Simulation summary

At the r²SCAN level, a strontium substitutional on gallium in β-Ga$_{2}$O$_{3}$ (octahedrally coordinated Ga site, q = -1) shows a d(Sr–O) to the closest O atom of 2.26 Å, a spring constant for stretching between strontium and the closest oxygen atom of 8.1 eV/Å², a d(Sr–O) for the 2nd–3rd nearest O atoms of 2.31 Å, a Sr–O stretching force constant for the 2nd to 3rd nearest O atoms of 6.7 eV/Å², a separation between strontium and its 4th closest neighboring oxygen atom of 2.40 Å and a Sr–O stretching force constant for the 4th nearest O atom of 4.3 eV/Å².